DFT results

Q: What does r2SCAN meta-GGA give for calcium interstitial at the 30° Shockley partial in cubic Si (Fd-3m, No. 227) (Burgers vector 1/6⟨112⟩, line along ⟨110⟩, glide plane (111), core structure: glide set, with its core atoms paired along the line, one defect per 15.4 Å of line) (remark: this method missed its lab check)?
A: The binding energy to the dislocation in charge state +2 (positive = attractive) is 2.57 eV.